DFT results

## MeCHO adsorbed on Si(100)-(2×1), with one H on each dimer atom, coverage 0.85 per nm², reacted: C2H5O (with H from the surface, on Si)
RPBE-D3//r²SCAN+rVV10 results
remark: not checked against measurements; other products may be lower
reactive adsorption energy from the gas (negative if exothermic): -1.49 eV

## acetone adsorbed on amorphous SiO2 with 4.1 F per nm², coverage 0.69 per nm², reacted: its O on 1 Si, 1 of its C on 1 O, inserted into a surface bond, and in the surface 1 Si-O bond opened
ωB97M-V//r²SCAN+rVV10 results
remark: not checked against measurements; one small patch, and a learned potential made the glass; the surface is metastable, as it has a lower form; other products may be lower
reactive adsorption energy from the gas (negative if exothermic): -1.02 eV

## SiBr4/a-Al2O3 with 7.2 surface OH groups per nm², coverage 0.90 per nm², reacted: split into SiOHBr3 (with OH from the surface, unbound) and Br (on Al), 1 Br-Si bond opened
rev-vdW-DF2//r²SCAN+rVV10 results
remark: not checked against measurements; one small patch, and a learned potential made the glass; the surface is metastable, as it has a lower form; other products may be lower
reactive adsorption energy from the gas (negative if exothermic): -1.47 eV

## GeCl4 adsorbed on hydroxylated monoclinic HfO2(-111), with 2.3 terminal OH and 2.3 bridging OH per nm², coverage 0.76 per nm², reacted: split into GeCl3 (on Hf and O) and Cl (on Hf), 1 Ge-Cl bond opened
rev-vdW-DF2//r²SCAN+rVV10 results
remark: not checked against measurements; other products may be lower
reactive adsorption energy from the gas (negative if exothermic): -1.49 eV

## HCl on C-type (bixbyite) Y2O3(111) after fluorination to 3.1 bridging F per square nanometre, coverage 0.52 per nm², reacted: split into Cl (on Y) and H (on O), 1 Cl-H bond opened
RPBE-D3//r²SCAN+rVV10 results
remark: not checked against measurements; other products may be lower
reactive adsorption energy from the gas (negative if exothermic): -2.39 eV

## SiMe3Cl adsorbed on bare β-Si3N4(0001), coverage 0.67 per nm², reacted: split into SiC3H8 (on N and Si), H (on N) and Cl (on Si), 1 Si-Cl and 1 C-H bonds opened
HSE06-D3//r²SCAN+rVV10 results
remark: not checked against measurements; the surface is metastable, as it has a lower form; other products may be lower
reactive adsorption energy from the gas (negative if exothermic): -5.04 eV

## GaEt3 adsorbed on hydroxylated rutile SnO2(110), with 4.7 terminal OH and 4.7 bridging OH per nm², coverage 0.78 per nm², reacted: split into GaC4H10 (on O) and C2H5 (on O), 1 Ga-C bond opened
r²SCAN+rVV10 results
remark: not checked against measurements; electrons probably enter the slab's conduction band, so it's sensitive to the cell and method; depends on the slab's thickness; other products may be lower
reactive adsorption energy from the gas (negative if exothermic): -1.30 eV

## W(NtBu)2(NMe2)2 adsorbed on bare Mo(110), coverage 0.65 per nm², reacted: split into WC10H24N3 (on Mo) and C2H6N (on Mo), 1 W-N bond opened
r²SCAN+rVV10 results
remark: this method missed its lab check; other products may be lower
reactive adsorption energy from the gas (negative if exothermic): -5.46 eV

## AlHMe2 adsorbed on bare Ge(100), with buckled dimers (p(2×2)), coverage 0.78 per nm², reacted: split into AlC2H6 (on Ge) and H (on Ge), 1 Al-H bond opened
rev-vdW-DF2//r²SCAN+rVV10 results
remark: the same calculation in r2SCAN+rVV10 missed its lab check; counts from the monomer, though the vapour can be largely dimers; other products may be lower
reactive adsorption energy from the gas (negative if exothermic): -1.62 eV

## GeCl4 adsorbed on bare Co(0001), coverage 1.19 per nm², reacted: split into Ge (on Co) and 4 × Cl (on Co), 4 Ge-Cl bonds opened
rev-vdW-DF2 results
remark: the same calculation in r2SCAN+rVV10 missed its lab check
reactive adsorption energy from the gas (negative if exothermic): -4.97 eV

## AlMe3 adsorbed on bare bixbyite In2O3(111), coverage 0.56 per nm², reacted: split into AlCH3 (on O) and C2H6 (unbound), 2 Al-C bonds opened and 1 C-C bond formed
rev-vdW-DF2//r²SCAN+rVV10 results
remark: not checked against measurements; electrons probably enter the slab's conduction band, so it's sensitive to the cell and method; counts from the monomer, though the vapour can be largely dimers; other products may be lower
reactive adsorption energy from the gas (negative if exothermic): -4.58 eV

## H2S adsorbed on bare wurtzite ZnO(10-10), coverage 0.75 per nm², reacted: split into SH (on Zn) and H (on O), 1 S-H bond opened
rev-vdW-DF2//r²SCAN+rVV10 results
remark: not checked against measurements
reactive adsorption energy from the gas (negative if exothermic): -1.81 eV

## distorted cubic TaN(100), bare, with adsorbed SiCl4, coverage 0.65 per nm², reacted: split into Si (on N) and 4 × Cl (on Ta), 4 Si-Cl bonds opened
rev-vdW-DF2 results
remark: the same calculation in r2SCAN+rVV10 missed its lab check; the thin slab distorts; the surface is metastable, as it has a lower form; other products may be lower
reactive adsorption energy from the gas (negative if exothermic): -3.75 eV

## SiH3(NMe2) adsorbed on Ir(111), with a quarter layer of O in fcc hollows (2×2), coverage 0.98 per nm², reacted: split into SiC2H7N (on Ir and O), H (on Ir) and OH (with O from the surface, unbound), 2 Si-H bonds opened
r²SCAN+rVV10 results
remark: not checked against measurements; other products may be lower
reactive adsorption energy from the gas (negative if exothermic): -4.59 eV

## HCOOH on unpassivated, bare Ru(0001), coverage 0.99 per nm², reacted: split into CHO2 (on Ru) and H (on Ru), 1 C-H bond opened
vdW-DF2 results
remark: the same calculation in r2SCAN+rVV10 missed its lab check; other products may be lower
reactive adsorption energy from the gas (negative if exothermic): -0.69 eV

## SiCl4 adsorbed on GaAs(110), with one OH on each top Ga and one H on each top As, coverage 0.74 per nm², reacted: split into SiOHCl3 (with OH from the surface, unbound) and Cl (on Ga), 1 Si-Cl bond opened
RPBE-D3//r²SCAN+rVV10 results
remark: not checked against measurements; the surface is metastable, as it has a lower form; other products may be lower
reactive adsorption energy from the gas (negative if exothermic): -1.72 eV